First-principles data

compound	case	functional	remark	result
OH- and NH-terminated β-Si3N4(0001) (6.0 OH/nm², 6.0 NH/nm²)	reaction O-H* + Hf(OiPr)4 → O-Hf(OiPr)3* + iPrOH (Hf(OiPr)4 = tetraisopropoxohafnium), 1.50 nm² of surface per supercell	rev-vdW-DF2//r2SCAN+rVV10	not checked against measurements; the slab has a lower form	reaction energy from the separated reactants to the adsorbed products -1.41 eV; reaction energy to the fully separated products, referenced to the separated reactants -0.63 eV; E_des of the gaseous product 0.77 eV
amorphous SiO2 with 4.1×10¹⁴ OH/cm²	reaction [C3H8Si]H* + RuO4 → [C3H8Si]ORuO2(OH)* at a full inhibitor layer of (dimethylamino)trimethylsilane (bound by SiMe3(NMe2) + H* → SiC3H9* + C2H7N; 2.8 per nm²), 1.45 nm² of surface per supercell	HSE06-D3(BJ)//r2SCAN+rVV10	not checked against measurements; one patch of a glass that a learned potential made; the slab has a lower form	reaction energy from the separated reactants to the adsorbed products -1.50 eV
reaction Ru(CH3)Cp(CO)2* + O* → Ru(CH2)Cp(CO)2* + OH* on Ru(0001)	-	rev-vdW-DF2	this method puts whole depositions too far uphill	ΔE_r (each adsorbed species calculated separately) 0.01 eV
adsorbed SiBr + adsorbed H → adsorbed HBr + adsorbed Si over Mo(110)	-	rev-vdW-DF2	not checked against measurements	ΔE_r (each adsorbed species calculated separately) 1.53 eV
dissociation of adsorbed ScI3 to adsorbed ScI2 and I on Sc/Si-terminated ScSi(010) (unit cell with c < a < b)	-	rev-vdW-DF2	this method puts whole depositions too far uphill; the program warned about an electronic state	ΔE_r (each adsorbed species calculated separately) 0.47 eV
amorphous HfO2 with 6.7 OH per nm²	reaction O-H* + Hf(MeCp)2Me(OMe) → O-Hf(MeCp)2(OMe)* + CH4 (Hf(MeCp)2Me(OMe) = methoxo(methyl)bis(methylcyclopentadienyl)hafnium) at a full inhibitor layer of butanethiol (bound by BuSH + OH* → C4H9S* + H2O; 3.3 per nm²), 1.19 nm² cell	HSE06-D3(BJ)//r2SCAN+rVV10	not checked against measurements; a surface atom is drawn up, over an unknown barrier; one patch of a glass that a learned potential made; the separated products may be too high	reaction energy to the fully separated products, referenced to the separated reactants -0.51 eV
Cu2O(100) surface bearing 5.6 bridging OH groups per nm², representing the native oxide of copper	reaction O-H* + AlMe2(OiPr) → O-AlMe(OiPr)* + CH4 (AlMe2(OiPr) = isopropoxodimethylaluminium), 1.43 nm² of surface per supercell	r2SCAN+rVV10	not checked against measurements	reaction energy from the separated reactants to the adsorbed products -2.48 eV; reaction energy to the fully separated products, referenced to the separated reactants -2.25 eV; annealed-surface reaction energy, separated reactants to separated products -2.62 eV; E_des of the gaseous product 0.23 eV
vitreous ZrSiO4	reaction Si-O + H2O → Si-OH + H-O of one molecule with one Si-O bond, site-averaged over 3 representative bonds	rev-vdW-DF2 on r2SCAN+rVV10 geometries	the same calculation in r2SCAN+rVV10 missed its lab check on reaction energies; a learned potential made the glass; the search is unsure in glasses with a metal; at some sites the attacked bond doesn't fully break	ΔE_r with respect to the isolated gas molecule and the empty glass host (exothermic if < 0) 0.27 eV
bare TiN(100)	reaction Ru(EtCp)2 → C14H17Ru* + H* (by C-H scission, on the surface's metal atoms; Ru(EtCp)2 = bis(ethylcyclopentadienyl)ruthenium) at a full inhibitor layer of trimethoxy(propyl)silane (bound by Si(nPr)(OMe)3 → SiC5H13O2* + CH3O*; 1.7 per nm²), less one molecule per cell,, 1.78 nm² cell	r2SCAN+rVV10	not checked against measurements; its electronic state is in doubt; other bonds change too	reaction energy from the separated reactants to the adsorbed products 0.09 eV
reaction SiI2OH* → SiIOH* + I* on Ru/Si-terminated CsCl-type RuSi(110)	-	RPBE//rev-vdW-DF2	not checked against measurements	ΔE_r (each adsorbed species calculated separately) -0.10 eV
fully strained Si0.75Ge0.25(001)-(2×1) on the Si lattice, H-covered, in-plane strain −1.0%	reaction H* + H* → H2(g) (recombinative desorption) at neighbouring atoms of two dimers in one row (Si-H and Ge-H), slab model with a 2.36 nm² lateral cell	RPBE//r2SCAN+rVV10	not checked against measurements; one random arrangement of the alloy	reaction energy to the separated products 1.77 eV; ΔE_r to the adsorbed product state, prior to desorption 1.79 eV; desorption energy of the gas-phase product -0.02 eV
Si(111), with one H on each top Si atom	etch step (*Si)3SiH + F2(g) → (*Si)2SiHF + *SiF (F2 breaking the Si-Si back bond), 1.15 nm² cell	ωB97M-V//r2SCAN+rVV10	not checked against measurements	energy of the product relative to the separated reactants -6.68 eV
Ir(PF3)2(a) → Ir(PF3)(a) + PF3(a) on the iridium (111) surface	-	optB88-vdW//rev-vdW-DF2	this method puts whole depositions too far uphill	ΔE_r (each adsorbed species calculated separately) 0.06 eV
formation of cyclo[C(CHCH3)CHCHCHCH]* and H* from adsorbed C5H4Et on Co(0001)	-	optB88-vdW//rev-vdW-DF2	not checked against measurements	ΔE_r (each adsorbed species calculated separately) -0.15 eV
the reaction RhF* → Rh* + F* on Al/Rh-terminated RhAl(110)	-	optB88-vdW//rev-vdW-DF2	this method puts whole depositions too far uphill	ΔE_r (each adsorbed species calculated separately) -0.63 eV
SiF* dissociation to F* and Si* on the Rh(111) surface	-	rev-vdW-DF2	not checked against measurements	ΔE_r (each adsorbed species calculated separately) 1.77 eV
loss of one H atom from adsorbed NH2 to the Co/Si-terminated CoSi(100) surface, leaving NH* and H*	-	rev-vdW-DF2	not checked against measurements	ΔE_r (each adsorbed species calculated separately) 0.60 eV
hydrogenated amorphous silicon carbonitride (SiCN:H) with 39% H (modelled as Si36N22C28H54)	reaction Si-N + H2O → Si-OH + H-N of one molecule with one Si-N bond, at one 1.72 Å bond picked as typical, with the attacked Si bonded to 4 N, and the leaving N to 3 Si at angles of 120° and 127° to the bond	r2SCAN on r2SCAN+rVV10 geometries	the same calculation in r2SCAN+rVV10 missed its lab check on reaction energies; the glass is a bond-switching model; other bonds change too; the attacked bond doesn't fully break	ΔE_r with respect to the isolated gas molecule and the empty glass host (exothermic if < 0) 1.14 eV
a-MoO3 surface (4.1 OH nm⁻²) representing the native oxide of molybdenum	reaction O-H* + Ru(chd)(CO)3 → O-Ru(CO)3(chd·H)* (Ru(chd)(CO)3 = tricarbonyl(1,3-cyclohexadiene)ruthenium), 1.46 nm² of surface per supercell	rev-vdW-DF2//r2SCAN+rVV10	not checked against measurements; one patch of a glass that a learned potential made	reaction energy from the separated reactants to the adsorbed products -0.87 eV
elementary step CCCH2CH(O)O* + * → CCCH2CHO* + O* on W(110)	-	r2SCAN+rVV10//rev-vdW-DF2	not checked against measurements	ΔE_r (each adsorbed species calculated separately) -0.93 eV
borosilicate glass with four B to 15 Si (modelled as Si30B8O72)	reaction Si-O + H2O → Si-OH + H-O of one molecule with one Si-O bond, mean over 3 typical bonds	PBE0-D3(BJ) on r2SCAN+rVV10 geometries	the same calculation in r2SCAN+rVV10 missed its lab check on reaction energies; the glass is a bond-switching model	ΔE_r with respect to the isolated gas molecule and the empty glass host (exothermic if < 0) 0.40 eV
hydroxylated α-Al2O3(0001) surface (15.3 bridging OH nm⁻²)	reaction O-H* + O-HfCl3* → (O)2HfCl2* + HCl (later ligand exchange; following O-H* + HfCl4 → O-HfCl3* + HCl; the grafted Hf is bonded to one O and two OH of the surface), slab model with a 1.37 nm² lateral cell	ωB97M-V//r2SCAN+rVV10	not checked against measurements	reaction energy to the separated products 2.20 eV; reaction energy to infinitely separated products (best site among those sampled) 1.84 eV; ΔE_r to the adsorbed product state, prior to desorption 1.69 eV; desorption energy of the gas-phase product 0.51 eV
CH3CHCH(ads) → CH2CHCH(ads) + H(ads) on Si-terminated TaSi2(10-12)	-	RPBE//rev-vdW-DF2	not checked against measurements	ΔE_r (each adsorbed species calculated separately) 0.23 eV
step in which adsorbed NH2 and adsorbed O react to give adsorbed NH and adsorbed OH on Co/Si-terminated CoSi2(110)	-	rev-vdW-DF2	not checked against measurements	ΔE_r (each adsorbed species calculated separately) 0.66 eV